At the transition-state theory on ωB97M-V//r2SCAN+rVV10 level, MoO2Cl2 adsorbed on a full inhibitor layer of ethanol (bound by EtOH + OH* → C2H5O* + H2O; 3.4 per nm²) on a-SiO2 (4.1 OH/nm²) (slab cell with a surface area of 1.45 nm²) (remark: not checked against measurements; one patch of a glass that a learned potential made; the slab has a lower form; with estimated vibrations) shows a 250 °C rate constant for desorption as the intact molecule, as log10(k/s⁻¹) of 11.8 and a 400 °C rate constant for desorption as the intact molecule, as log10(k/s⁻¹) of 12.8.